First-principles data

We ran PET-OMat-S+D3(BJ) (machine-learned potential) on Hf2S2SeTe (Pm) and found that its formation enthalpy is -1.38 eV atom⁻¹.

When Fe5Ga3 (Cmmm) is calculated with DFT-PBEsol, the formation enthalpy is -0.13 eV atom⁻¹.

When IrCuO4 (I41md) is calculated with DFT-PBEsol, the formation enthalpy is -0.70 eV atom⁻¹.

We ran MS0 on RhMnSe4 (P2/m) (remark: doubtful: it includes the strain energy of another functional's geometry) and found that its formation enthalpy is -0.49 eV atom⁻¹.

We ran PET-OMat-S (machine-learned potential) on CoAu2CuSn4 (P3m1) and found that its formation enthalpy is -0.11 eV atom⁻¹.

We ran r2SCAN+SOC on Rh3CuZn2 (Cmmm) (remark: doubtful: it includes the strain energy of another functional's geometry) and found that its formation enthalpy is -0.22 eV atom⁻¹.

We ran PET-OMat-S (machine-learned potential) on CaLaNi4Ge2 (P-6m2) and found that its formation enthalpy is -0.50 eV atom⁻¹.

When Rh3Sn4 (C2/m) is calculated with DFT-HSE06 (remark: doubtful: it includes the strain energy of another functional's geometry), the formation enthalpy is -0.56 eV atom⁻¹.

We ran SCAN on ordered Ag2Si0.5Ge0.5Te3 (Cm) (remark: doubtful: it includes the strain energy of another functional's geometry) and found that its formation enthalpy is -0.05 eV atom⁻¹.

When ordered Ca2Si0.5Ge0.5O4 (Cmmm) is calculated with SevenNet-l3i5 (machine-learned potential), the formation enthalpy is -2.66 eV atom⁻¹.

We ran BLYP on ordered CdSe0.25Te0.75 (Amm2) (remark: doubtful: it includes the strain energy of another functional's geometry) and found that its formation enthalpy is -0.53 eV atom⁻¹.

We ran LAK on SiO2 (P6222) (remark: doubtful: it includes the strain energy of another functional's geometry) and found that its formation enthalpy is -3.06 eV atom⁻¹. In experiments on SiO2 (alpha quartz, P3121), the formation enthalpy is -910.94 kJ/mol.

We ran DFT (LDA) on Ti3Nb3Pt2 (R32) (remark: doubtful: it includes the strain energy of another functional's geometry) and found that its formation enthalpy is -0.58 eV atom⁻¹.

When TiPtCoCu (P2_1/m) is calculated with DFT-HSE06, the formation enthalpy is -0.30 eV atom⁻¹.

We ran DFT-HSE06 on WHfTe3S (Cm) (remark: doubtful: it includes the strain energy of another functional's geometry) and found that its formation enthalpy is -0.50 eV atom⁻¹.

We ran PET-MAD-S 1.6 (machine-learned potential) on Pd5Ge (C2/m) and found that its formation enthalpy is -0.31 eV atom⁻¹.

We ran DFT-r2SCAN on Hf4NbMoC2N4 (P1) and found that its formation enthalpy is -1.25 eV atom⁻¹.

We ran DFT (LDA) on HfGeN2O (Cc) (remark: doubtful: it includes the strain energy of another functional's geometry) and found that its formation enthalpy is -1.59 eV atom⁻¹.

We ran DFT-r2SCAN on ScTiNi2 (P4/mmm) and found that its formation enthalpy is -0.43 eV atom⁻¹.

When V5InC2 (Immm) is calculated with MACE-MPA-0 (machine-learned potential), the formation enthalpy is -0.28 eV atom⁻¹.

We ran DFT-r2SCAN on Rb2AgBiCl6 (I4/m) and found that its formation enthalpy is -1.55 eV atom⁻¹.

We ran DFT-PBEsol on Ta2O5 (Pbam) and found that its formation enthalpy is -2.81 eV atom⁻¹. Measurements on Ta2O5 (phase not stated) find a formation enthalpy of -2100 kJ/mol (298 K).

When PbSnSSe (R3m) is calculated with r2SCAN+rVV10, the formation enthalpy is -0.58 eV atom⁻¹.

When AgIn3Sb2Te2 (P-4m2) is calculated with optB88-vdW (remark: doubtful: it includes the strain energy of another functional's geometry), the formation enthalpy is -0.16 eV atom⁻¹.

We ran DFT-HSE06 on FeIn2S4 (I-42m) (remark: doubtful: it includes the strain energy of another functional's geometry) and found that its formation enthalpy is -0.71 eV atom⁻¹.

We ran BEEF-vdW on MgZnPbSnTe4 (P2/m) and found that its formation enthalpy is -0.39 eV atom⁻¹.

When ordered CdS0.25Se0.5Te0.25 (Amm2) is calculated with DFT-HSE06 (remark: doubtful: it includes the strain energy of another functional's geometry), the formation enthalpy is -0.68 eV atom⁻¹.

We ran optB88-vdW on HfZr2NbN4 (R-3m) (remark: doubtful: it includes the strain energy of another functional's geometry) and found that its formation enthalpy is -1.84 eV atom⁻¹.

When PdNb2Te4Se2 (Cm) is calculated with r2SCAN-L (remark: doubtful: it includes the strain energy of another functional's geometry), the formation enthalpy is -0.55 eV atom⁻¹.

We ran vdW-DF-C09 on SrCaHgP2 (Cmc2_1) (remark: doubtful: it includes the strain energy of another functional's geometry) and found that its formation enthalpy is -1.02 eV atom⁻¹.

When GaNbO4 (Pnc2) is calculated with DFT-HSE06, the formation enthalpy is -2.45 eV atom⁻¹.

When La3AuZn2 (P4/mmm) is calculated with PET-OMAD-S (machine-learned potential) (remark: doubtful: it relaxed to a cell whose proportions differ from the given one's by over 8%), the formation enthalpy is -0.53 eV atom⁻¹.